Al₁₁InP₂Sb₁₀ (space group Amm2, #38); MACE-MPA-0+D3(BJ) (machine-learned potential); VRH shear modulus G: 26.67 GPa; Young's modulus E in the Hill approximation: 70.17 GPa; maximum phonon frequency at Γ (simulation cell): 395.9 cm^-1; ΔH_mix relative to In₆PSb₅ (Pmm2) and Al₆PSb₅ (Pmm2): 0.162 meV atom⁻¹; Poisson's ratio (Hill): 0.316; empirically predicted hardness HV: 4.027 GPa